We ran r2SCAN ΔSCF on HSE06 geometries on an In atom (bonded to 2 O at 2.06 to 2.32 Å and 2 P at 2.52 to 2.55 Å; 2.6 Å from the defect's centre; 0.8 Å into the InP from the interface) at interstitial H (charge +1; at the interface) in a stack of HfO2 on InP(001) (In-term.) (remark: atoms' shifts narrowly missed their lab check; one small model of the interface) and found that its In 3d CLS vs. the mean BE in the defect-free InP interior is 0.38 eV.
We ran HSE06 on r2SCAN geometries on an In atom (neighbours O at 2.04, 2.05, 2.10 and 2.28 Å; nearest metal Ga at 3.07 Å; 2.33 Å from the defect) at an O vacancy with one H 3.4 Å away (charge 0; as H on metal; the missing O was bonded to 3 In and 1 Ga; the metals nearest to the vacant site are In at 1.6 Å, Ga at 2.2 Å, In at 2.3 Å, In at 3.3 Å and Ga at 3.6 Å) in amorphous In-Ga oxide (In:Ga = 1:1) (remark: not checked against measurements; a learned potential made the glass; this method's Ga and In couplings were 30 to 70% too small in two measured radicals; the isotropic part lacks core polarization; this form is never the stable one in HSE06) and found that its isotropic hyperfine constant A_iso of ¹¹⁵In is 774 MHz, its weakest principal hyperfine coupling to the indium-115 nucleus is 723 MHz, its principal ¹¹⁵In hyperfine coupling constant of intermediate magnitude is 727 MHz and its principal ¹¹⁵In hyperfine coupling constant of greatest magnitude is 872 MHz.
When SiCl4(ads) → SiCl3(ads) + Cl(ads) over F-precovered (12.3 per nm²) Ru/Si-terminated RuSi(110) of the CsCl type (periodic surface cell of 0.97 square nanometres) is calculated with rev-vdW-DF2 (remark: this method missed its lab check on clean surfaces' barriers; the layer has a lower arrangement that the search missed; the surface itself rearranges; counts from the reactant's rearranged layer; the top may be too high, as its layer is in a higher form than the reactant's; may include a further rebuilding of the surface; only an estimate, as no saddle converged; DFT didn't follow the whole path), the E_TS relative to the gas-phase reactant is 2.97 eV.
When an intact Si–O bond close to the interface of SiO2 on Si0.5Ge0.5(001) strained to the Si lattice (0.8 Å into the amorphous SiO2 from interface 1, total charge 0, reaction: Si-O + H2 → Si-H + H-O) is calculated with r2SCAN + transition-state theory with a kT/h prefactor (remark: one path at one site in one model; not checked against measurements), the log10 of the forward rate constant (s⁻¹) from the ZPE-corrected barrier at 125 °C is -27.4, the log10 of the forward rate constant (s⁻¹) from the ZPE-corrected barrier at 400 °C is -10.7, the log10(k_rev/s⁻¹) with zero-point energy correction at 125 °C is 5.6 and the log10(k_rev/s⁻¹) with zero-point energy correction at 400 °C is 8.8.
We ran HISS on a pair made of a vacant N site and Ca replacing Al in wurtzite aluminum nitride (net spin moment: 0 μB for charge +2, 1 μB for charge +1) (remark: such barriers missed their lab check, and real ones can be far lower) and found that its Marcus barrier for conduction-band electron capture by the +2 charge state is 2.36 eV, its hole capture barrier E_b (classical, CCD, initial charge state q = +1) is 0.12 eV and its Marcus hole-capture barrier, q = +1 is 0.09 eV.
We ran LAK on r2SCAN geometries on an O atom (bonded to 4 In; 2.70 Å from the defect) at interstitial H (charge -1; as H on metal; nearest metals In at 1.9 Å, In at 2.1 Å, In at 2.9 Å, In at 3.3 Å and In at 3.4 Å) in In2O3 in the amorphous state (remark: such values missed their lab check; a learned potential made the glass; usually not the lowest form at this charge) and found that its NQCC C_Q for ¹⁷O is 1.54 MHz.
We ran transition-state theory on r2SCAN+rVV10 on the etch step (*Ge)GeF3 + HF(g) + HF(g) → *GeH + GeF4(g) + HF(g) (HF breaking the last Ge-Ge back bond, with a second HF as the proton's relay; once the site has reacted with 2 HF) on Ge(111), with one H on each top Ge atom (1.25 nm² cell) (remark: this method missed its lab check on barriers; other bonds change too; the products lie above the transition state) and found that its log10 of the forward rate constant (s⁻¹) at 25 °C, starting from the adsorbed reactant is -20.4, its log10 of the forward rate constant (s⁻¹) at 250 °C, starting from the adsorbed reactant is -6.9 and its log10 of the forward rate constant (s⁻¹) at 600 °C, starting from the adsorbed reactant is 0.3.
When Si3H8(a) → SiH3SiH2SiH2(a) + H(a) on Si-terminated t-WSi2(112) predosed to a coverage of 18.5 W atoms/nm² (periodic surface cell of 1.24 square nanometres) is calculated with harmonic transition-state theory on rev-vdW-DF2 (remark: this method missed its lab check on clean surfaces' barriers; an adsorbate has partly split; an adsorbed state may be short-lived; the layer is metastable; no saddle, as the path falls straight to the products; may be too fast, as any rise to the separated fragments isn't counted; a reactant or product has no intact minimum; further bonds break past the saddle), the lg(k_rev/s⁻¹) at 300 °C, site-normalised, unit coverages is 11.3.
We ran rev-vdW-DF2 on the band of the in-plane vibration of H bonded to three Mo (mixed with the up-and-down vibration of H bonded to three Mo; the higher in wavenumber of 2 such; one mode per cell) at the reacting site after the step NMe2* → MeN=CH2* + H* (earlier: NMe2 is adsorbed alone) on bare Mo(110) surface (slab model with a cell area of 1.1 nm²) (remark: such values missed their lab check in r2SCAN+rVV10; the product may have lower forms) and found that its harmonic vibrational frequency is 801 cm⁻¹.
We ran TASK on r2SCAN+rVV10 geometries on a short-circuited TiN(111)/ZrO2(001)/TiN(111) capacitor with a polar Pca2_1 film and Ti-terminated electrodes (8 cation planes thick, rock-salt TiN strained to fit the film, abrupt single-domain model, polarization counted from cubic fluorite, with 1 O added for each outermost cation at its top interface) (remark: not checked against measurements) and found that its up-minus-down polarization difference in n-type SBH, averaged over both electrodes is 0.17 eV.
When an O atom (neighbours Ga at 1.82 Å (which has 4 O), Zn at 1.99 Å (4 O), Zn at 2.04 Å (5 O), Zn at 2.23 Å (5 O)) in non-crystalline In–Ga–Zn oxide with [In]:[Ga]:[Zn] = 2:1:3 (pristine, quenched model 5) is calculated with HSE06 ΔSCF on r2SCAN geometries (remark: not checked against measurements; a learned potential made the glass), the O 1s chemical shift in binding energy, referenced to the average of all O sites in the defect-free film is 0.31 eV.
When the reaction Ru(dmbd)(CO)3* → Ru(dmbd)(CO)2* + CO* on Al-terminated RuAl(100) precovered with 22.3 Ru per nm² (1.61 nm² cell, dmbd: 2,3-dimethylbutadiene) is calculated with r2SCAN+rVV10//rev-vdW-DF2 (remark: the same calculation in rev-vdW-DF2 missed its lab check on clean surfaces' barriers; may include the slab's own magnetism; the search may have missed a lower arrangement of the layer; it binds differently on the clean surface), the transition-state energy relative to that on the clean surface, both referenced to the gas phase is -4.87 eV.